First-principles data

compound  space group  case  theory  remark  result
vacancy-ordered double perovskite Rb2ZrCl6  -  -  r2SCAN+rVV10  -  enthalpy of formation -2.34 eV atom⁻¹
Sr3Lu4O9  R3  -  DFT-r2SCAN  -  average volume per atom 15.5 Å^3/atom
Fe2Ga3(11-20)  P-3m1  -  RPBE  on (11−20), next to Fe and Ga  RPBE energy barrier for N2 dissociation from the molecularly adsorbed state 2.64 eV; DFT-RPBE N2 dissociation barrier starting from the gas-phase molecule 2.31 eV; dissociative chemisorption energy of N2 with fragments on neighbouring sites at the RPBE level 1.14 eV; RPBE transition-state energy for N2 dissociation 2.314 eV
ordered CuTe0.25S0.75  Pmn21  -  r2SCAN+rVV10  -  bulk elastic modulus 84 GPa
AsSeS5  P1  -  r2SCAN+rVV10  -  shear modulus G 4 GPa; Young's modulus of elasticity 11 GPa
Mn2CoAl(110)  F-43m  -  BEEF-vdW, on RPBE's structures  -  E_ads(H) from BEEF-vdW -0.57 eV; BEEF-vdW adsorption energy of CH3 0.31 eV; BEEF-vdW adsorption energy difference E_ads(H) − E_ads(CH3) -0.88 eV
Th2Se3(201)  Pnma  -  DFT-r2SCAN  -  E_surf 0.77 J/m²
BaSiO3  R-3m  Co on Si's site  the study of a defect (r2SCAN, against HSE06's band edges)  -  defect formation energy at mid-gap under the most favorable growth conditions -2.57 eV
Cu4TiTe4  P-43m  -  DFT-r2SCAN  -  bulk elastic modulus 61 GPa
Nb3Ni  Pm-3n  -  DFT-r2SCAN  -  net magnetization 0.00 Bohr magnetons per atom
Ca16SnMo15O48  P-1  -  r2SCAN+U  -  calculated VBM–CBM gap 1.04 eV
RbNaCdO2  C2/c  -  r2SCAN+rVV10  -  elongation of the Wulff polyhedron 1.09; flatness of the equilibrium crystal habit 1.06; area fraction of the dominant facet family in the Wulff shape 33 %; surface energy weighted by Wulff facet area fractions 0.61 J/m²; formation energy E_f of 5 nm NPs -1.261 eV atom⁻¹; Wulff crystal sphericity 0.93